## Pb7Se3Te4 (Cm), H_i⁰ center, pure-element reservoirs, 42-atom supercell
HSE results
remark: doubtful: it includes the strain energy of another functional's geometry
energy of formation: 1.68 eV

## (100)-oriented BaO8SrW2 surface (I-4m2), thickness t = 7.8 Å
r2SCAN+rVV10 results
calculated min. direct gap: 5.282 eV

## Mn2Ni4Zn3 (C2/m)
r²SCAN results
remark: doubtful: it includes the strain energy of another functional's geometry
heat of formation: -0.22 eV atom⁻¹

## In2SnTeO8 (Cmmm), (010) surface, 10.5 Å film
r2SCAN+D3(BJ)-ATM results
specific surface energy: 0.80 J m-2